oxygen vacancy near the SiO2/Si(111) interface, a-SiO2 side, 2.5 Å from interface 2, site with 2 Si nearest neighbors by TASK (remark: one site in one model; a metastable level in HSE06; the carrier is trapped on other atoms nearby; its rebonding leaves an atom further out short of a bond; the defect moves or rebonds away from this site; the same calculation in HSE06 missed its lab check) → defect level (+2/+1) above E_V of silicon 0.12 eV
ordered Ga0.25Al0.75P (P-43m, cubic), ruthenium substituting for gallium, chemically ordered alloy by DFT-r2SCAN → d_NN(Ru–P) at q = +1 2.29 Å, displacement of Ru from the lattice site in charge state +1 0.01 Å, d_NN(Ru–P) at q = 0 2.31 Å, displacement of Ru from the lattice site in charge state 0 0.08 Å, d_NN(Ru–P) at q = -1 2.33 Å, displacement of Ru from the lattice site in charge state -1 0.00 Å
amorphous SiO2 with 4.1 OH/nm², band of the antisymmetric deformation of CH3 bonded to O (2 modes per cell) at the reacting site after the step O-H* + SiMe3(OMe) → O-SiMe2(OMe)* + CH4, A_cell = 1.5 nm² by rev-vdW-DF2 (remark: not checked against measurements; one small patch, and a learned potential made the glass; the product may have lower forms) → infrared intensity per cell for polarization perpendicular to the surface 4.1 km/mol
Ni(PF3)4* → Ni(PF3)3* + PF3* on the (111) face of NiSi, Ni/Si-terminated, with 5.2 Cl nm⁻² preadsorbed, lateral cell area: 1.54 nm² by rev-vdW-DF2 (remark: the barrier may be too high, as the path starts above the reactants' lowest state; the layer rearranges into a higher form than its reference, and a lower one may exist; the search may have missed a lower arrangement of the layer) → Ni-P separation at the saddle point for the dissociating bond 3.32 Å, imaginary frequency of the transition state (magnitude, rigid slab) 41 1/cm, total net Bader charge of the adsorbed species in the TS geometry -0.07 e, zero-point energy contribution to the forward activation barrier -0.06 eV
Si4O5N2/Si(001), added P atom (bonded to 3 Si at 2.24 to 2.26 Å; 0.9 Å into the Si from the interface) at a Si dangling bond (backed by three Si, a centre of the Pb family) with P in place of the Si (charge 0; 0.9 Å into the Si from the interface) in a stack by r2SCAN ΔSCF on HSE06 geometries (remark: atoms' shifts narrowly missed their lab check; one small model of the interface) → Si-VBM-referenced P 2p3/2 binding energy E_b with single-line calibration to experiment 128.44 eV
gas-phase silylation Hf(N(CH3)2)3Cp + SiH4 → Hf(N(CH3)2)3(SiH3) + CpH by ωB97M-V//ωB97X-D3(BJ) → Eckart tunneling coefficient of the highest-lying transition state at 100 °C 1.1, Eckart tunneling coefficient of the highest-lying transition state at 200 °C 1, Eckart tunneling coefficient of the highest-lying transition state at 300 °C 1, Eckart tunneling coefficient of the highest-lying transition state at 400 °C 1
InGaZnO4 (IGZO) (P2/m, monoclinic), lithium substituting for zinc adjacent to interstitial fluorine, no cation disorder, net spin moment per supercell 4 μB in charge state +2 and 3 μB in charge state +1 by DFT-HSE06 (remark: the same atoms are lower as another defect; such values missed their lab check) → effective phonon frequency ħΩ for charge state +2 in the +2/+1 configuration coordinate diagram 24 meV, Franck–Condon shift d_FC in charge state +1, from the geometry of charge state +2 1.28 eV, S (q = +1, from the q = +2 geometry) 35, effective phonon frequency ħΩ for charge state +1 in the +2/+1 configuration coordinate diagram 32 meV
N occupying the oxygen site in amorphous 3:1:1 In-Ga-Zn oxide, O site originally coordinated by Zn (1.92 Å) and two In (2.06 and 2.08 Å) by DFT-r2SCAN (remark: a learned potential made the glass; not checked against measurements, and a related check on crystals missed; one site in one model; includes a lasting rearrangement of the glass) → (+1/−1) level relative to the valence band maximum 0.79 eV
β-silicon nitride, interstitial rhodium, charge -2, spin 1/2, about C3h symmetry, nucleus: N with 3 Si at 1.71 to 1.77 Å, 2.96 Å from the atom with the most spin, mean of 6 alike by DFT-HSE06 (remark: this charge is never the stable one) → ¹⁴N A-tensor eigenvalue of smallest magnitude 10.4 MHz, ¹⁴N A-tensor eigenvalue of intermediate magnitude 10.4 MHz, ¹⁴N hyperfine A-tensor eigenvalue with the largest absolute value 14.9 MHz, core-polarization contribution to the ¹⁴N isotropic hyperfine coupling constant -1.26 MHz
Ga-Zn-O in the amorphous phase (Ga:Zn at. ratio 2:1), O atom (bonded to 1 Ga and 3 Zn; 3.20 Å from the defect) at interstitial H (charge +1; as a hydroxyl; nearest metals Zn at 2.4 Å, Zn at 2.5 Å, Ga at 2.6 Å, Zn at 2.7 Å and Ga at 3.0 Å) by LAK on r2SCAN geometries (remark: such values missed their lab check; a learned potential made the glass; includes a lasting rearrangement of the glass; the sign means little, as η is near 1) → ¹⁷O quadrupole coupling C_Q (eQV_zz/h) 2.59 MHz
pristine NiO(100) surface, ligand transfer O* + CCl4 → O-CCl3* + Cl*, which hands Cl to a top Ni atom (originally bonded to 5 O), A = 1.38 nm² per surface cell by transition-state theory on rev-vdW-DF2//r2SCAN+rVV10 (remark: not checked against measurements; a spin crossing wasn't calculated; its electronic state is in doubt; other bonds change too) → log10 of the rate in s⁻¹ at which a free site reacts over the barrier with the gas at 1 Torr, 150 °C 3.6, log10 of the rate in s⁻¹ at which a free site reacts over the barrier with the gas at 1 Torr, 250 °C 3.5, log10 of the rate in s⁻¹ at which a free site reacts over the barrier with the gas at 1 Torr, 350 °C 3.4, common logarithm of the elementary-step rate constant in s⁻¹ at 150 °C, referenced to an intermediate -4.3, common logarithm of the elementary-step rate constant in s⁻¹ at 250 °C, referenced to an intermediate -0.9, common logarithm of the elementary-step rate constant in s⁻¹ at 350 °C, referenced to an intermediate 1.4
aqueous conversion of [Y(C2O4)2(H2O)4]⁻ (dodecahedral, singlet, ligand bound by 4 carboxyl O) to [Y(C2O4)2(H2O)3]⁻ (pentagonal bipyramidal, singlet, ligand bound by 4 carboxyl O), balanced by liquid water; ligand, in any protonation state: oxalate by ωB97M-V/SMD//B3LYP-D4 with no outer waters (remark: not checked against measurements) → standard ΔG at 25 °C 7.7 kJ/mol
In-Zn-O in the amorphous phase (In:Zn at. ratio 2:1), O atom (bonded to 1 In and 2 Zn; 3.84 Å from the defect) at interstitial H (charge +1; as a hydroxyl; nearest metals In at 2.6 Å, In at 2.7 Å, In at 3.0 Å, In at 3.1 Å and In at 3.1 Å) by DFT-r2SCAN (remark: such values missed their lab check; a learned potential made the glass; includes a lasting rearrangement of the glass) → ¹⁷O quadrupole coupling C_Q (eQV_zz/h) 1.79 MHz, quadrupole asymmetry parameter η 0.67
amorphous In2O3, In atom (bonded to 5 O; 3.90 Å from the defect) at interstitial H (charge -1; as a hydroxyl; nearest metals In at 2.7 Å, In at 2.8 Å, In at 2.9 Å, In at 3.2 Å and In at 3.7 Å) by LAK on r2SCAN geometries (remark: such values missed their lab check, which had only other elements; a learned potential made the glass; metals trap two of the electrons, and in HSE06 such forms are almost never as stable as charge +1) → QCC C_Q for In-115 231 MHz
amorphous In-Ga-Zn oxide (In:Ga:Zn = 1:3:6), O atom (bonded to 1 Ga and 2 Zn; 1.95 Å from the defect) at an O vacancy (charge +2; the missing O was bonded to 1 Ga and 3 Zn; nearest metals Zn at 1.7 Å, Ga at 2.3 Å, Ga at 2.6 Å, Zn at 2.8 Å and Zn at 2.8 Å) by HSE06 on r2SCAN geometries (remark: such values missed their lab check; a learned potential made the glass; includes a lasting rearrangement of the glass) → ¹⁷O quadrupole coupling C_Q (eQV_zz/h) 4.98 MHz
AlN(10-10) slab with each top Al terminated by a single NH2 and each top N by a single H, Al atom (bonded to 3 Cl, and to 2 N of the surface) of intact adsorbed AlCl3, coverage 1.08 × 10¹⁴ cm⁻² by r2SCAN ΔSCF on r2SCAN+rVV10 geometries (remark: not checked against measurements) → Al 2p3/2 binding energy shift relative to Al bonded to 3 Cl in gas-phase AlCl3 -4.20 eV, initial-state Al 2p3/2 chemical shift referenced to Al bonded to 3 Cl atoms in the free AlCl3 molecule -2.85 eV, Al 2p3/2 BE shift due to final-state effects, referenced to Al with 3 bonded Cl neighbors in AlCl3 vapor -1.35 eV
gaseous AsO2, name: arsenic dioxide by G0W0@ωB97X-D3(BJ)//ωB97X-D3(BJ) (remark: not checked against measurements) → negative of the energy of occupied level 13 relative to vacuum, counted from the highest, degenerate levels grouped 30.6 eV, negative of the energy of occupied level 14 relative to vacuum, counted from the highest, degenerate levels grouped 31.5 eV
HfC (hafnium carbide) (Fm-3m, cubic), one F atom captured by the C monovacancy, F uptake from HF with H2 evolution, at a site bordered by 6 Hf, counting the cost of creating the vacancy by moving one C to its elemental phase by RPBE on rescaled r2SCAN geometries (remark: not checked against measurements) → E_sol (no ZPE) -0.03 eV, solution energy including r2SCAN zero-point energy -0.09 eV
In-Ga-O in the amorphous phase (In:Ga at. ratio 1:5), O atom (bonded to 3 Ga; 2.86 Å from the defect) at an O vacancy holding one H (charge -1; as H on metal; the missing O was bonded to 3 Ga; nearest metals Ga at 1.4 Å, Ga at 1.9 Å, Ga at 2.0 Å, Ga at 3.2 Å and Ga at 3.5 Å) by DFT-r2SCAN (remark: such values missed their lab check; a learned potential made the glass; metals trap two of the electrons, and in HSE06 such forms are almost never as stable as charge +1) → ¹⁷O quadrupole coupling C_Q (eQV_zz/h) 5.26 MHz, quadrupole asymmetry parameter η 0.46
Nb2N (diniobium nitride) (P-31m, trigonal), diffusion of interstitial chromium by PBEsol on r2SCAN geometries (remark: not checked against measurements) → barrier to migration parallel to the (001) plane 0.74 eV, migration barrier in all three dimensions 0.99 eV, dissolution energy of Cr at the rate-limiting saddle point (reference: bulk chromium) 6.09 eV, E_int − E_min, with E_int for the true interstitial and E_min for the lowest-energy form, on a host site 0.04 eV, diffusion barrier between interstitial sites, excluding paths that rest on a host atom's site 0.70 eV
Zn(C2H5)2* → Zn(C2H5)* + C2H5* on Mo(110) with 3.6 C2H5/nm² preadsorbed, lateral cell area: 1.12 nm² by r2SCAN+rVV10//rev-vdW-DF2 (remark: the same calculation in rev-vdW-DF2 missed its lab check on clean surfaces' barriers; the layer rearranges into a higher form than its reference, and a lower one may exist; an adsorbed state may be short-lived) → reaction barrier measured from the adsorbed reactant 0.10 eV
wet-etch reaction in which HF in water breaks the Si-Si bond of silicon modeled as a SiF3-SiH2OH cluster, 1 M etchant, 3 more waters treated explicitly, associative channel by r2SCAN-D4/SMD//B3LYP-D4 (remark: this method missed its lab check) → complexation free energy at 25 °C (reactant complex minus separated reactants) 17.2 kJ/mol, Gibbs energy of the first transition state relative to the separated reactants (Si-F forms, Si-O forms and H transfer, 25 °C) 46.8 kJ/mol, relative Gibbs energy of the intermediate adduct (25 °C, separated reactants taken as zero) 28.1 kJ/mol, ΔG(25 °C) for separated reactants → TS2 (3 H transfers accompanying Si–Si cleavage) 88.6 kJ/mol, G(product complex) − G(separated reactants) at 25 °C -126.9 kJ/mol
Ge(001)-(2×1):H, reaction GeCl2(g) + H* → GeHCl2* (insertion in a surface bond) at a surface Ge atom, lateral cell area of 2.56 nm² by transition-state theory on ωB97M-V//r2SCAN+rVV10 (remark: not checked against measurements) → decadic logarithm of the rate per available site in 1/s, from the gas phase over the barrier, at 1 Torr and 300 °C -5.7, decadic logarithm of the rate per available site in 1/s, from the gas phase over the barrier, at 1 Torr and 400 °C -4.6, decadic logarithm of the rate per available site in 1/s, from the gas phase over the barrier, at 1 Torr and 500 °C -3.8, lg(k/s⁻¹), adsorbed state → TS, at 300 °C 0.4, lg(k/s⁻¹), adsorbed state → TS, at 400 °C 2.3, lg(k/s⁻¹), adsorbed state → TS, at 500 °C 3.6
Ga-Zn-O in the amorphous phase (Ga:Zn at. ratio 1:2), Zn atom (bonded to 4 O; 3.95 Å from the defect) at an O vacancy holding one H (charge +1; as H on metal; the missing O was bonded to 1 Ga and 2 Zn; nearest metals Ga at 1.8 Å, Zn at 1.9 Å, Zn at 2.6 Å, Zn at 3.4 Å and Ga at 3.4 Å) by LAK on r2SCAN geometries (remark: such values missed their lab check; a learned potential made the glass) → nuclear quadrupole coupling constant C_Q of ⁶⁷Zn 15.8 MHz
H3O⁺-promoted hydrolysis of the Si–N bond of the Si3N4 model cluster SiF3-NHSi(NH2)3 in water, 1 M etchant, 3 more waters treated explicitly, associative channel by ωB97M-V/SMD//B3LYP-D4 (remark: this method missed its lab check; ωB97M-V's Si-N barriers are far below those from measured etch rates) → gas-phase electronic energy component of the Gibbs free energy of activation at 25 °C 3.2 kJ/mol, implicit solvation contribution to the free energy barrier at 25 °C 38.8 kJ/mol, zero-point energy contribution to the Gibbs free energy of activation at 25 °C -11.2 kJ/mol, thermal enthalpy component of the free energy barrier at 25 °C -2.9 kJ/mol, activation entropy term −TΔS‡ at 25 °C 5.7 kJ/mol
a-WO3, reaction W-O + H2S → W-SH + H-O of one molecule with one W-O bond, one typical scissile bond of 1.81 Å in the bare host, first coordination shell of the W to be attacked: 4 O, of the leaving O: 2 W subtending 124° by r2SCAN+rVV10 (remark: a learned potential made the glass; its cells are open ones, with large voids) → q_Bader(attacked W) 2.90 e, QTAIM charge of the leaving O atom -1.08 e
W(110)-(2×1)-O with O in threefold hollows at half-monolayer coverage, band of the symmetric C-H stretch of CH3 bonded to Si (3 modes per cell) at the reacting site after the step SiMe3(NMe2) → SiMe3* + NMe2*, A_cell = 1.1 nm² by r2SCAN+rVV10 (remark: the product may have lower forms) → average length of the stretching bonds 1.095 Å, Cartesian spring constant between the bonded atoms along the internuclear axis 30.0 eV/Å²
transition state for conversion of WH2Cl3 and H2 into WH3Cl2 and HCl by homogeneous vapor-phase protonolysis, doublet reaction channel by ωB97X-D3(BJ) → imaginary-mode wavenumber (magnitude) 402 1/cm, tungsten–hydrogen interatomic distance for the additional bond joining the reactants 2.08 Å, Mayer bond index of the additional W–H bond joining the two reactants 0.17, overall charge on the first reactant's atoms by Hirshfeld (stockholder) partitioning -0.07 e, fragment spin population of reactant 1 1.00
InN (indium nitride), carbon substituting for nitrogen, charge state q = 0, spin S = 1/2 by DFT-r2SCAN (remark: rough, as its electronic state depends on the k-points; sensitive to a small gap between the defect's levels) → smallest eigenvalue of the on-site force-constant matrix of C 10.0 eV/Å², intermediate principal on-site spring constant k_mid of carbon 12.4 eV/Å², on-site IFC of C (stiffest axis) 13.9 eV/Å²
ordered Ga0.5Al0.5Sb (P-4m2, tetragonal), iridium substituting for gallium, chemically ordered alloy by r2SCAN+rVV10 with HSE06 band edges → lowest stable charge state -1 e
Ge vacancy defect near the (001) Ge/GeO2 interface, 7.9 Å into the Ge from interface 1, Ge coordination 4 by DFT-HSE06 (remark: one site in one model; one charge is only metastable; not converged with the cell's size; this method missed its lab check) → vertical charge transition level above the Ge VBM (charge +1 → 0) -0.19 eV, E_rel (q: +1 → 0, after the vertical transition) 0.17 eV, mass-weighted atomic displacement on charge capture or emission, ΔQ (+1/0) 4.7 amu^½ Å
In-Zn-O in the amorphous phase (In:Zn at. ratio 5:1), O atom (of a hydroxyl; neighbours In at 2.12 Å (which has 5 O), In at 2.21 Å (6 O); H at 0.993 Å; 0.99 Å from the defect) at interstitial H (charge +1; as a hydroxyl; nearest metals In at 2.6 Å, In at 2.7 Å, In at 2.8 Å, In at 2.9 Å and In at 3.1 Å) by r2SCAN with half a core hole (remark: such values missed their lab check; a learned potential made the glass) → E_onset(with defect) − E_onset(without defect) for the same atom's O K-edge absorption 1.87 eV, ΔE_centroid (O K-edge XAS, relative to the same atom without the defect) 1.61 eV